Compound & Space group & Theory & Net moment [μB per atom] \\
\hline
Cs3Sb7 & P2_1, monoclinic & r2SCAN+rVV10 & 0.00 \\
La3N2Br3 & C2/m, monoclinic & HSE06 & 0.00 \\
CaMnF5 & C2/c & r2SCAN+rVV10 & 0.00 \\
LiNpCu2P2 & P-3m1 & r2SCAN & 0.66 \\